* Be2SSe (P-4m2): r²SCAN calculated min. direct gap 3.218 eV
* ScSbO3 (R3m, no. 160): HSE calculated min. direct gap 4.781 eV
* Sr2SSe (R-3m, no. 166): HSE calculated min. direct gap 3.781 eV
* MgCd3Hg2S6 (P3m1), +1.6% uniaxial strain along [11-20]: PBEsol+D3 calculated min. direct gap 0.322 eV
* GaAl2N2P (Cm, no. 8): B3LYP calculated min. direct gap 1.656 eV
* LaBiO2I2 (P4mm): DD-r²SCANH calculated min. direct gap 3.248 eV
* B5N3PAs (Imm2, no. 44), +1.5% [001]/[100] shear strain: HSE calculated min. direct gap 1.199 eV, strain energy per atom 1.500 meV per atom, shear stress σ_s 3.896 GPa
* KSrAs (F-43m, no. 216): QSGW calculated min. direct gap 2.726 eV
* Y3GaAl2N6 (P3m1): M06-SX calculated min. direct gap 3.364 eV, hole effective mass m_h* harmonically averaged over directions 1.948 m0
* PbSn4Te5 (R-3m, no. 166): vdW-DF2 calculated min. direct gap 0.540 eV
* BeHgZn2S4 (R3m, no. 160): GGA-PBEsol calculated min. direct gap 0.999 eV
* K2SiGeH6 (Pm, no. 6): mBJ calculated min. direct gap 3.362 eV